{"formula": "CMo2", "sg": "P-3m1", "xc": "PET-OMat-S (machine-learned potential)", "mean atomic volume [Å^3/atom]": 12.6}
{"formula": "Rh2MnAl", "sg": "P4/mmm", "xc": "HSE06", "net spin moment [μB/atom]": 1.21}
{"formula": "NbCr2C2", "sg": "R-3m", "case": "+1.5% uniaxial strain along [1-100], other dimensions held", "xc": "PBEsol", "electronic density of states near the Fermi level (within about 0.2 eV) [states/eV per atom]": 0.937, "elastic strain energy [meV per atom]": 3.405, "uniaxial stress σ (positive in tension) [GPa]": 6.705}
{"formula": "hexagonal Ni₃In₂Ge", "sg": "P6/mmm, no. 191", "case": "on the lattice of Ni3In2Sn", "xc": "r²SCAN", "min. optical phonon freq. at Γ (imag. as negative) [cm⁻¹]": -74.28}